Crystal & Case & Functional & Remark & Result \\
\hline
short-circuited metal-ferroelectric-metal capacitor with (001)-oriented Pca21 Hf0.5Zr0.5O2 and ZrN(110) electrodes & 8 cation layers, ordered alloy, rock-salt ZrN pseudomorphic to the film, abrupt, single domain, P = 0 for cubic fluorite, layers numbered from the interface the polarization points away from & r²SCAN+rVV10 & not checked against measurements; the electrode is strained by up to 6.4%; an electrode reconstructed & mean cation Bader charge in cation plane 1 2.57 e; mean cation Bader charge in cation plane 2 2.66 e; mean cation Bader charge in cation plane 3 2.67 e; mean cation Bader charge in cation plane 4 2.67 e; mean cation Bader charge in cation plane 5 2.67 e; mean cation Bader charge in cation plane 6 2.66 e \\
wurtzite-type Al0.86B0.14N(0001) capacitor with Si-terminated NiSi2(111) electrodes at zero bias & 8 cation planes thick, ordered alloy with zigzag chains of the rarer cation, fluorite-type NiSi2 strained to fit the film, abrupt single-domain model, planes counted from the interface that the polarization points away from & r²SCAN+rVV10 & not checked against measurements; the electrode is strained by up to 5.8%; an electrode reconstructed & mean cation Bader charge in cation plane 1 2.36 e; mean cation Bader charge in cation plane 2 2.36 e; mean cation Bader charge in cation plane 3 2.36 e; mean cation Bader charge in cation plane 4 2.36 e; mean cation Bader charge in cation plane 5 2.36 e; mean cation Bader charge in cation plane 6 2.36 e \\
tetragonal P4mm PbZr0.5Ti0.5O3(001) slab between two Ir-terminated IrAl(001) contacts held at the same potential & 17 cation planes thick, ending in (Zr,Ti)O2, ordered alloy, CsCl-type IrAl strained to fit the film, abrupt single-domain model, planes counted from the interface that the polarization points away from & r²SCAN+rVV10 & not checked against measurements; the electrode is strained by up to 5.7% & mean cation Bader charge in cation plane 1 2.38 e; mean cation Bader charge in cation plane 2 1.41 e; mean cation Bader charge in cation plane 3 2.46 e; mean cation Bader charge in cation plane 4 1.40 e; mean cation Bader charge in cation plane 5 2.46 e; mean cation Bader charge in cation plane 6 1.40 e \\
shorted metal-insulator-metal capacitor with RuAl(110) electrodes and a wurtzite AlN(0001) dielectric & 8 cation planes thick, CsCl-type RuAl strained to fit the film, abrupt single-domain model, polarized from bottom to top, with one N vacancy in the outermost layer at the top interface, one per 83 Å², neutral cell, planes counted from the interface that the polarization points away from & r²SCAN+rVV10 & not checked against measurements; the electrode is strained by up to 6.2%; an electrode reconstructed & mean cation Bader charge in cation plane 1 2.39 e; mean cation Bader charge in cation plane 2 2.40 e; mean cation Bader charge in cation plane 3 2.40 e; mean cation Bader charge in cation plane 4 2.40 e; mean cation Bader charge in cation plane 5 2.40 e; mean cation Bader charge in cation plane 6 2.40 e \\
short-circuited Pt(111)/Hf0.5Zr0.5O2(111)/Pt(111) capacitor with the film in the ferroelectric Pca2_1 phase & 6 cation planes thick, ordered alloy, fcc Pt strained to fit the film, abrupt single-domain model, polarization counted from cubic fluorite, with W in place of all the outermost cations and 1 O added for each outermost cation at its top interface, polarized toward the top interface, planes counted from the interface that the polarization points away from & r²SCAN+rVV10 & not checked against measurements; an electrode reconstructed; the film became distorted at an interface & mean cation Bader charge in cation plane 1 2.62 e; mean cation Bader charge in cation plane 2 2.67 e; mean cation Bader charge in cation plane 3 2.67 e; mean cation Bader charge in cation plane 4 2.68 e; mean cation Bader charge in cation plane 5 2.67 e; mean cation Bader charge in cation plane 6 2.55 e \\
a shorted capacitor of polar (Pca21) ZrO2 (001) between Ti-ended TiN(111) electrodes & 8 cation planes thick, rock-salt TiN strained to fit the film, abrupt single-domain model, polarization counted from cubic fluorite, with 1/2 O removed and 1/2 F added for each outermost cation at its top interface, polarized away from the top interface, planes counted from the interface that the polarization points away from & r²SCAN+rVV10 & not checked against measurements & mean cation Bader charge in cation plane 1 2.13 e; mean cation Bader charge in cation plane 2 2.67 e; mean cation Bader charge in cation plane 3 2.68 e; mean cation Bader charge in cation plane 4 2.68 e; mean cation Bader charge in cation plane 5 2.68 e; mean cation Bader charge in cation plane 6 2.67 e \\
shorted metal-ferroelectric-metal structure of Pca2_1 Hf0.5Zr0.5O2(001) with Ti-terminated TiN(111) as top and bottom electrodes & 8 cation planes thick, ordered alloy, rock-salt TiN strained to fit the film, abrupt single-domain model, polarization counted from cubic fluorite, with W in place of the metal of the electrode's first plane at its top interface, polarized away from the top interface, planes counted from the interface that the polarization points away from & r²SCAN+rVV10 & not checked against measurements; the film became distorted at an interface & mean cation Bader charge in cation plane 1 2.35 e; mean cation Bader charge in cation plane 2 2.67 e; mean cation Bader charge in cation plane 3 2.67 e; mean cation Bader charge in cation plane 4 2.67 e; mean cation Bader charge in cation plane 5 2.67 e; mean cation Bader charge in cation plane 6 2.64 e \\
Cr/o-Hf0.5Zr0.5O2/Cr stack in short circuit ((001)-oriented Pca2_1 film, (110)-oriented metal) & 8 cation planes thick, ordered alloy, bcc Cr strained to fit the film, abrupt single-domain model, polarization counted from cubic fluorite, planes counted from the interface that the polarization points away from & r²SCAN+rVV10 & not checked against measurements; the electrode is strained by up to 5.4% & mean cation Bader charge in cation plane 1 2.44 e; mean cation Bader charge in cation plane 2 2.67 e; mean cation Bader charge in cation plane 3 2.67 e; mean cation Bader charge in cation plane 4 2.67 e; mean cation Bader charge in cation plane 5 2.67 e; mean cation Bader charge in cation plane 6 2.67 e \\
a shorted capacitor of wurtzite Al0.67Sc0.33N (0001) between Ru(0001) electrodes & 8 cation planes thick, ordered alloy with zigzag chains of the rarer cation, hcp Ru strained to fit the film, abrupt single-domain model, polarized from bottom to top, with one N moved from the film's outermost layer into the electrode at the top interface, one per 83 Å², neutral cell, planes counted from the interface that the polarization points away from & r²SCAN+rVV10 & not checked against measurements & mean cation Bader charge in cation plane 1 2.20 e; mean cation Bader charge in cation plane 2 2.23 e; mean cation Bader charge in cation plane 3 2.23 e; mean cation Bader charge in cation plane 4 2.23 e; mean cation Bader charge in cation plane 5 2.23 e; mean cation Bader charge in cation plane 6 2.22 e \\
W/o-ZrO2/W stack in short circuit ((001)-oriented Pca2_1 film, (110)-oriented metal) & 8 cation planes thick, bcc W strained to fit the film, abrupt single-domain model, polarization counted from cubic fluorite, with 1/2 H added for each outermost cation at its top interface, polarized away from the top interface, planes counted from the interface that the polarization points away from & r²SCAN+rVV10 & not checked against measurements & mean cation Bader charge in cation plane 1 2.49 e; mean cation Bader charge in cation plane 2 2.68 e; mean cation Bader charge in cation plane 3 2.68 e; mean cation Bader charge in cation plane 4 2.68 e; mean cation Bader charge in cation plane 5 2.68 e; mean cation Bader charge in cation plane 6 2.68 e \\
shorted MIM capacitor with a wurtzite Al0.67Sc0.33N(0001) dielectric and W(110) electrodes & 8 cation planes thick, ordered alloy with zigzag chains of the rarer cation, bcc W strained to fit the film, abrupt single-domain model, with 1/3 N removed for each outermost cation at its top interface, polarized away from the top interface, planes counted from the interface that the polarization points away from & r²SCAN+rVV10 & not checked against measurements & mean cation Bader charge in cation plane 1 1.88 e; mean cation Bader charge in cation plane 2 2.22 e; mean cation Bader charge in cation plane 3 2.23 e; mean cation Bader charge in cation plane 4 2.22 e; mean cation Bader charge in cation plane 5 2.22 e; mean cation Bader charge in cation plane 6 2.22 e \\
short-circuited metal-ferroelectric-metal capacitor with (001)-oriented Pca21 ZrO2 and RhAl(110) electrodes & 8 cation planes thick, CsCl-type RhAl strained to fit the film, abrupt single-domain model, polarization counted from cubic fluorite, polarized from bottom to top, with one O moved from the film's outermost layer into the electrode at the bottom interface, one per 80 Å², neutral cell, planes counted from the interface that the polarization points away from & r²SCAN+rVV10 & not checked against measurements; the moved atom left the layer that it was put in & mean cation Bader charge in cation plane 1 2.52 e; mean cation Bader charge in cation plane 2 2.67 e; mean cation Bader charge in cation plane 3 2.68 e; mean cation Bader charge in cation plane 4 2.68 e; mean cation Bader charge in cation plane 5 2.68 e; mean cation Bader charge in cation plane 6 2.68 e \\
a shorted capacitor of wurtzite Al0.67Sc0.33N (0001) between Mo(110) electrodes & 8 cation planes thick, ordered alloy with zigzag chains of the rarer cation, bcc Mo strained to fit the film, abrupt single-domain model, with Pt in place of the metal of the electrode's first plane at its top interface, polarized toward the top interface, planes counted from the interface that the polarization points away from & r²SCAN+rVV10 & not checked against measurements; an electrode reconstructed & mean cation Bader charge in cation plane 1 2.18 e; mean cation Bader charge in cation plane 2 2.23 e; mean cation Bader charge in cation plane 3 2.23 e; mean cation Bader charge in cation plane 4 2.22 e; mean cation Bader charge in cation plane 5 2.22 e; mean cation Bader charge in cation plane 6 2.22 e \\
Mo/o-ZrO2/Mo stack in short circuit ((001)-oriented Pca2_1 film, (110)-oriented metal) & 8 cation planes thick, bcc Mo strained to fit the film, abrupt single-domain model, polarization counted from cubic fluorite, with 1/2 O added for each outermost cation at its top interface, polarized toward the top interface, planes counted from the interface that the polarization points away from & r²SCAN+rVV10 & not checked against measurements & mean cation Bader charge in cation plane 1 2.45 e; mean cation Bader charge in cation plane 2 2.68 e; mean cation Bader charge in cation plane 3 2.68 e; mean cation Bader charge in cation plane 4 2.68 e; mean cation Bader charge in cation plane 5 2.68 e; mean cation Bader charge in cation plane 6 2.68 e \\
shorted metal-ferroelectric-metal structure of Pca2_1 Hf0.5Zr0.5O2(001) with O-terminated RuO2(100) as top and bottom electrodes & 8 cation planes thick, ordered alloy, rutile RuO2 strained to fit the film, abrupt single-domain model, polarization counted from cubic fluorite, with 1 O added for each outermost cation at its top interface, polarized toward the top interface, planes counted from the interface that the polarization points away from & r²SCAN+rVV10 & not checked against measurements & mean cation Bader charge in cation plane 1 2.65 e; mean cation Bader charge in cation plane 2 2.66 e; mean cation Bader charge in cation plane 3 2.67 e; mean cation Bader charge in cation plane 4 2.67 e; mean cation Bader charge in cation plane 5 2.67 e; mean cation Bader charge in cation plane 6 2.67 e \\
Ir(110)/ZrO2(100)/Ir(110) heterostructure in short circuit with ZrO2 in the P42/nmc phase & 8 cation planes thick, clamped to the polar phase's lattice, pseudocubic indices, fourfold axis in the plane along the polar phase's long axis, fcc Ir strained to fit the film, abrupt single-domain model, planes counted from an interface, mean of both sides & r²SCAN+rVV10 & not checked against measurements & mean cation Bader charge in cation plane 1 2.53 e; mean cation Bader charge in cation plane 2 2.68 e; mean cation Bader charge in cation plane 3 2.68 e; mean cation Bader charge in cation plane 4 2.68 e \\
Ru/o-HfO2/Ru stack in short circuit ((111)-oriented Pca2_1 film, (0001)-oriented metal) & 6 cation planes thick, hcp Ru strained to fit the film, abrupt single-domain model, polarization counted from cubic fluorite, with 1/2 O removed and 1/2 F added for each outermost cation at its top interface, polarized away from the top interface, planes counted from the interface that the polarization points away from & r²SCAN+rVV10 & not checked against measurements & mean cation Bader charge in cation plane 1 2.55 e; mean cation Bader charge in cation plane 2 2.65 e; mean cation Bader charge in cation plane 3 2.66 e; mean cation Bader charge in cation plane 4 2.66 e; mean cation Bader charge in cation plane 5 2.66 e; mean cation Bader charge in cation plane 6 2.51 e \\
W/o-Hf0.5Zr0.5O2/W stack in short circuit ((001)-oriented Pca2_1 film, (110)-oriented metal) & 8 cation planes thick, ordered alloy, bcc W strained to fit the film, abrupt single-domain model, polarization counted from cubic fluorite, with Mo in place of the metal of the electrode's first plane at its top interface, polarized toward the top interface, planes counted from the interface that the polarization points away from & r²SCAN+rVV10 & not checked against measurements & mean cation Bader charge in cation plane 1 2.44 e; mean cation Bader charge in cation plane 2 2.67 e; mean cation Bader charge in cation plane 3 2.67 e; mean cation Bader charge in cation plane 4 2.67 e; mean cation Bader charge in cation plane 5 2.67 e; mean cation Bader charge in cation plane 6 2.67 e \\